{"compound": "amorphous In-Ga-Zn-O (In:Ga:Zn = 2:1:3)", "system": "Ga atom (bonded to 4 O at 1.80 to 1.89 Å), pristine, quenched model 6", "method": "HSE06 on r2SCAN geometries", "remark": "such values missed their lab check; a learned potential made the glass", "C_Q (e²qQ/h) of ⁷¹Ga [MHz]": 17.6}
{"compound": "bixbyite In2O3(111) with a bridging hydroxyl coverage of 3.4 OH/nm²", "system": "reaction O-Sn(OMe)3* + H2O → O-Sn(OH)(OMe)2* + MeOH (co-reactant's ligand exchange; following O-H* + Sn(OMe)4 → O-Sn(OMe)3* + MeOH; the grafted Sn is bonded to two O of the surface), 1.78 nm² surface cell", "method": "r2SCAN+rVV10", "formed Sn-O bond length in the final state (FS) [angstrom]": 2.03}
{"compound": "a-SiO2 with 4.1 surface OH sites per nm²", "system": "band of the C-C stretch of CH2 bonded to C and Si (mixed with the C-C stretch of CH3 bonded to C; rock of CH3 bonded to C; one mode per cell) at the reacting site after the step O-H* + Si(nPr)(OMe)3 → O-Si(nPr)(OMe)2* + MeOH, cell area 1.5 nm²", "method": "GGA-PBEsol", "remark": "not checked against measurements; one small patch, and a learned potential made the glass; another conformer than in r2SCAN+rVV10; the product may have lower forms", "out-of-plane IR intensity per cell [km/mol]": 2.3}
{"compound": "amorphous In-Ga-Zn-O (In:Ga:Zn = 2:3:1)", "system": "Ga atom (bonded to 5 O; 3.62 Å from the defect) (the higher in coupling of 2 such) at an O vacancy (charge 0; the missing O was bonded to 1 In and 2 Ga; nearest metals In at 1.3 Å, Ga at 1.8 Å, Ga at 2.4 Å, In at 3.3 Å and Zn at 3.5 Å)", "method": "r²SCAN", "remark": "such values missed their lab check; a learned potential made the glass; the sign means little, as η is near 1", "C_Q (e²qQ/h) of ⁷¹Ga [MHz]": -10.5, "η_Q": 0.90}
{"compound": "indium gallium oxide (amorphous, 1 In per 2 Ga)", "system": "O atom (bonded to 2 In and 1 Ga; 2.58 Å from the defect) at an O vacancy (charge +2; the missing O was bonded to 2 In and 1 Ga; nearest metals In at 2.1 Å, Ga at 2.2 Å, In at 2.5 Å, In at 2.9 Å and In at 3.1 Å)", "method": "r²SCAN", "remark": "not checked against measurements; a learned potential made the glass; includes a lasting rearrangement of the glass; without the cell's charged background, about 0.2 eV higher per unit of positive charge; with the core hole its sign may differ", "O 1s binding energy shift without final-state effects, relative to the O average in the defect-free film [eV]": 0.27, "change in the atom's initial-state O 1s binding energy on introducing the defect [eV]": 0.37}
{"compound": "H/Si(001)-(2×1), H-covered everywhere but the reaction site", "system": "reaction Si(SiH3)4(g) → Si(SiH3)3* + SiH3* (dissociative adsorption) at neighbouring atoms of two dimers in one row (bare Si and bare Si), 2.36 nm² surface cell", "method": "HSE06-D3(BJ)//r2SCAN+rVV10", "remark": "not checked against measurements", "adsorption energy of the reactant before it reacts (negative values mean binding) [eV]": -0.94, "overall reaction energy, from the separated reactants to the product [eV]": -3.25}
{"compound": "Ge on Si's site near the interface of SiO2 on Si0.75Ge0.25(110) strained to Si", "system": "0.6 Å into the amorphous SiO2 from interface 1, at a site bonded to 4 O, Fermi level at the VBM of Si0.75Ge0.25, against Ge and Si", "method": "HISS", "remark": "one site in one model; not checked against measurements", "E_form(q = 0) [eV]": 3.31}
{"compound": "gaseous InCl2(NEtMe)", "system": "name: dichloro(ethylmethylamido)indium", "method": "binary-encounter-Bethe (BEB) theory on G0W0 levels//ωB97X-D3(BJ)", "remark": "not checked against measurements", "Maxwellian-averaged ionization rate coefficient at an electron temperature of 2 eV [m³/s]": 5.2e-16, "Maxwellian-averaged ionization rate coefficient at an electron temperature of 3 eV [m³/s]": 4.4e-15, "Maxwellian-averaged ionization rate coefficient at an electron temperature of 5 eV [m³/s]": 2.9e-14, "Maxwellian-averaged ionization rate coefficient at an electron temperature of 10 eV [m³/s]": 1.5e-13}